Computed values

r2SCAN+rVV10//rev-vdW-DF2 gives Ni(iPr-amd)2 adsorbed on Al-terminated NiAl(100) (iPr-amd: N,N'-diisopropylacetamidinate) (remark: the same calculation in rev-vdW-DF2 missed its lab check; an adsorbed state has a lower form, perhaps behind a barrier; some starts fell apart, so it may be short-lived) an Ead (negative = bound) of -1.09 eV and a ΔE_form (ref. Ni(s), CH₄(g), NH₃(g), H₂(g)) of 15.75 eV.
optB88-vdW//rev-vdW-DF2 gives H₂/Ru(0001) precovered with hfac at a density of 1.9 nm⁻² (1.59 nm² cell, hfac: hexafluoroacetylacetonate) (remark: the same calculation in rev-vdW-DF2 missed its lab check on clean surfaces) an Ead (negative = bound) of -0.51 eV.